Calculated properties

the first intermediate in the aqueous cleavage of the Si-N bond of Si(OSi(OH)3)(OH)2-NHSiH3 (a cluster model of nitride with silica on it) by water (helped by NH3), 3 further explicit waters, etchant at 1 mol/L, associative path; at this point: adduct by ωB97M-V/SMD//B3LYP-D4 => Si(central)–N(leaving) Wiberg index 0.74, charge of the central Si in Knizia's intrinsic atomic orbital scheme 1.81 e, intrinsic atomic orbital (IAO) charge of the departing nitrogen -1.18 e
Ge(100)-2×1 saturated with one SH and one H per dimer (SH groups aligned on one side of the row), band of the bend of SH bonded to Ge (the lower in wavenumber of 2 such; one mode per cell) at the reacting site before the step S-H* + HfCl4 → S-HfCl3* + HCl, cell covering 1.3 square nanometres by r²SCAN+rVV10 (remark: not checked against measurements) => IR band intensity per simulation cell (electric field along the surface normal) 0.0 km/mol
quartz (SiO<sub>2</sub>) [P3<sub>2</sub>21, trigonal], zirconium–vacancy complex (Zr<sub>Si</sub>–V<sub>Si</sub>), lowest-energy configuration for each charge state by r2SCAN meta-GGA (remark: depends on the cell's size; not checked against measurements) => relaxation volume ΔV<sub>rel</sub> of the -1 charge state, Fermi energy at the valence band edge 10.4 Å3, relaxation volume for q = -1, E<sub>F</sub> at the CBM -4.5 Å3
six-coordinate site of α-AlF<sub>3</sub>(01-12), reaction Al(acnac)2* + F* → Al vacancy + AlF(acnac)2(g) (acnac = 4-iminopent-2-en-2-olate) at a top Al atom (originally bonded to 6 F), simulation cell with a 1.92 nm² cross-section parallel to the surface by rev-vdW-DF2//r²SCAN+rVV10 (remark: not checked against measurements; a state may be metastable) => energy cost of releasing the etch product from the surface into the gas phase 4.78 eV
4H-SiC(000-1):H (1 ML H on the top C layer) after substitution of 6.1 H nm⁻² by F, simulation cell with a 0.98 nm² cross-section parallel to the surface by r²SCAN+rVV10 (remark: a rebuilt layer, which a real surface needn't reach; from a provisional projection; on the hexagonally stacked one of this polytype's two terraces) => average Si-C back-bond ICOHP before surface modification (bonds that stay intact, surface Si that receives 1 added F) -7.27 eV, average Si-C back-bond ICOHP after surface modification (unbroken bonds, surface Si with 1 added F) -7.19 eV
rock salt GaN with Zn on 12.5% of the cation sites and W on 4.17% of the cation sites, stress-free, one quasi-random Ga40Zn6W2N48 cell by DFT-LDA (remark: the same calculation in HSE06 missed its lab check) => theoretical energy gap (counting any defect levels) 0.85 eV
ordered In<sub>0.25</sub>Al<sub>0.75</sub>As [P-43m, cubic], tellurium substitutional on arsenic (Te<sub>As</sub>), ordered structure, atoms exchanged with the bulk elements by r²SCAN with HSE06 band edges (remark: not checked against measurements) => formation energy with the Fermi level at midgap 0.45 eV, thermodynamically stable charge state at E<sub>F</sub> = E<sub>VBM</sub> + E<sub>g</sub>/2 1 e
interfacial Nb at coincident Ru(0001)/3C-SiC(111) (Si-terminated), lowest-energy site, one solute atom per 0.76 nm², 4:3 surface unit cell match, twist angle 30°, SiC strain 1.4% and 1.4% by r2SCAN meta-GGA (remark: an idealized interface, with no sites tried inside the SiC) => solute-to-nearest-C distance for the Nb solute 2.47 angstrom, solute-to-nearest-Ru distance for the Nb solute 2.68 angstrom, solute-to-nearest-Si distance for the Nb solute 2.77 angstrom, Bader charge of the niobium solute 1.34 e, Voronoi volume of the Nb solute 14.7 Å3
amorphous GaZnO_x (Ga/Zn = 2/1), O atom (neighbours Ga at 1.81 Å (which has 4 O), Ga at 1.84 Å (4 O), Zn at 2.04 Å (4 O)), quenched sample no. 1, free of defects, convolved with a 1 eV broadening function, energies calibrated on the observed peak of ZnO by r²SCAN with a full core hole (remark: such values missed their lab check; a learned potential made the glass) => oxygen K-edge XAS onset (0.25 Mb cross-section threshold) 532.76 eV, center of gravity of the O K-edge absorption from 528 to 548 eV 538.70 eV, position of the 1st of 2 absorption peaks at the O K edge 535.2 eV, O K-edge absorption peak energy (2nd of 2 peaks) 543.7 eV
antiferrodistortive TiSrO<sub>3</sub>, titanium vacancy (V<sub>Ti</sub>), total magnetic moment 1 μB for q = -3 and 0 μB for q = -4 by HISS + one-dimensional multiphonon theory with HSE06 coupling (remark: one charge is never the lowest (negative U); depends on the cell's size; may include a distortion of the host itself; such values missed their lab check badly, and real capture can be far faster) => electron trapping cross-section at 300 K, direct multiphonon mechanism, trap charge -3 before capture 1.3e-18 cm²
the aqueous oxidation of the Si-P bond of Si(OH)3-PH2 (a cluster model of phosphorus-doped silicon) by H2O2, 3 further explicit waters, etchant at 1 mol/L, an alternative to the lowest path found, multistep oxidation by ωB97M-V/C-PCM//B3LYP-D4 (remark: this method missed its lab check; probably too high, as this functional overestimates saddles with a long O-O bond) => ΔG‡ at 25 °C (maximum rise in G from the reactants or any prior minimum) 113.7 kJ mol⁻¹
Si dangling bond (backed by one Ge, one O and one Si) near the interface of HfO<sub>2</sub>/SiO<sub>2</sub> on Si<sub>0.5</sub>Ge<sub>0.5</sub>(001) strained to Si, 0.7 Å into the Si0.5Ge0.5 from interface 1, the upper (001) face of Si0.5Ge0.5 against SiO2, total charge 0, reaction: Si• + HCl → Si-Cl + H by LC-ωPBE (remark: one path at one site in one model; not checked against measurements) => reaction energy ΔE<sub>r</sub> with non-interacting reactants and non-interacting products 0.57 eV
diffusion of the pair of substitutional Cl and a vacancy on Si sites along the Σ3 (112)[1-10] symmetric tilt grain boundary in fluorite CoSi2 by DFT (PBEsol) (remark: not checked against measurements) => defect segregation energy, E<sub>seg</sub>, from the CoSi<sub>2</sub> bulk to the boundary (negative for attraction) -1.57 eV
W5Si3 [I4/mcm], W5Si3-type structure, in shear on (010) along [001], other stresses relaxed by r2SCAN meta-GGA => true shear stress at a shear strain of 1.4% 1.60 GPa, true shear stress at a shear strain of 3.5% 4.02 GPa, true shear stress at a shear strain of 7% 7.96 GPa, true shear stress at a shear strain of 10.5% 11.6 GPa, true shear stress at a shear strain of 14% 14.7 GPa, true shear stress at a shear strain of 17.5% 17.0 GPa
otherwise clean (110) surface of GaAs subjected to −1.5% strain in the surface plane, reaction H* + H* → H2(g) (recombinative desorption) at two bonded surface atoms (Ga-H and As-H), cell cross-section 1.31 nm² parallel to the surface by RPBE//r²SCAN+rVV10 (remark: r2SCAN+rVV10 missed its lab check on barriers; a higher saddle may lie on the way) => forward activation energy 1.24 eV, reverse barrier height with respect to the products in their adsorbed state 1.37 eV
gaseous Al(NH2)3 by ωB97X-D3(BJ) => electric dipole moment 0.00 D
ScAl7N8 [Cm], C on N's site, an ordered alloy, on the 4b site with 3 Al + 1 Sc neighbours at a mean 1.91 Å by HSE06 hybrid DFT (remark: a further charge may be stable; a charge may not be stable; the carriers may be the host's own; not checked against measurements) => highest stable charge state 5 e
F-modified Al(100) (12.6 F nm⁻² added to the bare surface), recoil ejection of F from the surface, primary knock-on atom F in the topmost position, 2 F–Al bonds to the slab, directed along the normal toward vacuum, 1.27 nm² cell, 0 K by r²SCAN molecular dynamics (remark: this method missed its lab check on differences between elements' cohesive energies; the fragment may still share charge with the slab where its flight was stopped; from the kinematics of one elastic head-on hit from behind, so not a sputtering threshold) => minimum incident He ion energy to reach the recoil threshold 16.4 eV, minimum incident Ne ion energy to reach the recoil threshold 9.41 eV, minimum incident Ar ion energy to reach the recoil threshold 10.8 eV, minimum incident Kr ion energy to reach the recoil threshold 15.6 eV, minimum incident Xe ion energy to reach the recoil threshold 21.3 eV, threshold electron energy for knock-on ejection 75.8 keV
Cl occupying the oxygen site in amorphous 1:1:2 In-Ga-Zn oxide, O position, pre-defect bond distances (Å): 2.04 (In), 2.07 (Zn), 2.10 (Zn), 2.17 (In) by HSE06 (relaxed in HSE06) (remark: a learned potential made the glass; not checked against measurements; one site in one model; includes a lasting rearrangement of the glass) => ΔE<sub>rxn</sub> of O vacancy filling (½Cl<sub>2</sub> reference, charge 0 → +1, E<sub>F</sub> = E<sub>C</sub>, negative when favored) -2.17 eV, ΔE<sub>rxn</sub> of O vacancy filling (½Cl<sub>2</sub> reference, charge +2 → +1, E<sub>F</sub> = E<sub>C</sub>, negative when favored) -3.56 eV
Si–O bond cleavage in Si(OSiH<sub>3</sub>)F<sub>2</sub>-OSiH<sub>3</sub> (a cluster model of SiO<sub>2</sub>) by F⁻ in aqueous solution, +1 explicit H2O, [etchant] = 1 M, associative route by ωB97M-V/SMD//B3LYP-D4 (remark: this method missed its lab check; with so few waters the barrier may be far off) => ΔE‡_elec(gas) contribution to ΔG‡ (25 °C) 97.9 kJ mol⁻¹, continuum solvation correction ΔΔG_solv to the free-energy barrier at 25 °C -13.6 kJ mol⁻¹, zero-point vibrational energy (ZPVE) contribution to the Gibbs energy of activation at 25 °C -6.3 kJ mol⁻¹, thermal enthalpy part of the Gibbs energy barrier at 25 °C -5.8 kJ mol⁻¹, entropy term (-TΔS) of the free energy barrier at 25 °C 13.7 kJ mol⁻¹
amorphous InGaO_x (In/Ga = 1/2), Ga atom (bonded to 5 O; 3.90 Å from the defect) at an O vacancy with two H 3.5 and 4.1 Å away (charge 0; as two H on metals; the missing O was bonded to 1 In and 2 Ga; the metals nearest to the vacant site are Ga at 2.0 Å, In at 2.0 Å, Ga at 2.3 Å, In at 3.0 Å and In at 3.5 Å) by r2SCAN meta-GGA (remark: not checked against measurements; a learned potential made the glass; with the core hole its sign may differ) => initial-state ΔBE(Ga 1s) vs. the Ga mean in the defect-free film -0.27 eV, initial-state contribution to the Ga 1s binding energy shift, referenced to the same atom with no defect present -0.02 eV
the aqueous cleavage of the Si-N bond of Si(OH)F2-NHSiH3 (a cluster model of silicon nitride) by H3PO4 with H3O⁺, 3 further explicit waters, etchant at 1 mol/L, its parts already together, associative path by ωB97M-V/SMD//B3LYP-D4 (remark: this method missed its lab check; no saddle was found, so a constrained structure stands in for it) => electronic energy ΔE of the third TS (rupture of the Si–N bond) measured from the isolated reactants -46.3 kJ mol⁻¹
NiSi<sub>2</sub> [Fm-3m, cubic], calcium substitutional on nickel (Ca<sub>Ni</sub>) by r2SCAN meta-GGA (remark: not checked against measurements) => Ca impurity formation energy, referenced to bulk Ca and bulk Ni 6.08 eV
COOH adsorbed on (CH<sub>3</sub>)<sub>3</sub>CN-precovered Mo(110) with 1.7 (CH<sub>3</sub>)<sub>3</sub>CN per nm², 1.75 nm² of surface per periodic cell by RPBE//rev-vdW-DF2 (remark: the same calculation in rev-vdW-DF2 missed its lab check on clean surfaces; the clean surface's cell may differ in width) => change in adsorption energy relative to the clean surface (positive = weaker binding) -0.10 eV